Computed values

In2Ga3AsSb4 [Cm], neutral missing gallium atom (site 3 of 3), 30-atom supercell, referenced to the pure elements by HSE (remark: doubtful: it includes the strain energy of another functional's geometry) => formation energy E_f 3.0 eV
Hf2TaAlC3 [R3m], neutral missing hafnium atom (site 2 of 2), 28-atom supercell, referenced to the pure elements by optB86b-vdW (remark: doubtful: it includes the strain energy of another functional's geometry) => formation energy E_f 7.7 eV
Ta2NbB6 [P-31m], neutral Ta vacancy, 27-atom cell, from the pure elements by GGA-PBEsol => formation energy E_f 1.4 eV
CrNiGe [Cmcm], neutral antisite germanium on the chromium sublattice, 24-atom supercell, referenced to the pure elements by r²SCAN (remark: doubtful: it includes the strain energy of another functional's geometry) => formation energy E_f 1.9 eV
elpasolite K2LiAlH6, neutral missing hydrogen atom, 40-atom supercell, referenced to the pure elements by GGA-PBEsol => formation energy E_f 1.4 eV
Au12AgZn3 [P4/mmm], neutral missing gold atom (site 3 of 5), 32-atom supercell, referenced to the pure elements by HSE (remark: doubtful: it includes the strain energy of another functional's geometry) => formation energy E_f 0.5 eV
LaCu5 [F-43m], neutral missing copper atom (6-fold site), supercell size: 24 atoms, chemical potential limit: La-rich by HSE (remark: doubtful: it includes the strain energy of another functional's geometry) => formation energy E_f 0.5 eV
MgZr3Pd12 [P4/mmm], neutral missing palladium atom (site 1 of 5), 32-atom supercell, referenced to the pure elements by r²SCAN => formation energy E_f 1.7 eV
YRh4Ga2Al [R-3m], neutral Rh vacancy (14-fold site), 32-atom cell, from the pure elements by SevenNet-l3i5 (machine-learned potential) => formation energy E_f 1.5 eV
PtAu2Cu3 [C2/m], neutral antisite platinum on the gold sublattice (site 2 of 3), 36-atom supercell, referenced to the pure elements by r2SCAN+SOC (remark: doubtful: it includes the strain energy of another functional's geometry) => formation energy E_f -0.2 eV
Pb7Se4Te3 [Immm], neutral missing selenium atom (site 1 of 2), 28-atom supercell, referenced to the pure elements by AM05 (remark: doubtful: it includes the strain energy of another functional's geometry) => formation energy E_f 2.5 eV
Rh2Cu5 [P-1], neutral missing rhodium atom, supercell size: 28 atoms, chemical potential limit: Cu-rich by HSE (remark: doubtful: it includes the strain energy of another functional's geometry) => formation energy E_f 0.9 eV
Sn2Si5Ge7 [P1], neutral Si-on-Sn antisite (site 1 of 2), 28-atom cell, from the pure elements by HSE (remark: doubtful: it includes the strain energy of another functional's geometry) => formation energy E_f -0.1 eV
Pt12PdIn3 [P4/mmm], neutral missing indium atom (site 2 of 2), 32-atom supercell, referenced to the pure elements by PET-OMat-S (machine-learned potential) => formation energy E_f 2.5 eV
Nb12Al3Sn [Pmmm], neutral missing niobium atom (site 2 of 5), 32-atom supercell, referenced to the pure elements by optPBE-vdW (remark: doubtful: it includes the strain energy of another functional's geometry) => formation energy E_f 1.8 eV
Zr2VSi2 [P4/mbm], neutral antisite vanadium on the silicon sublattice, 30-atom supercell, referenced to the pure elements by PET-MAD-S 1.6 (machine-learned potential) => formation energy E_f 3.3 eV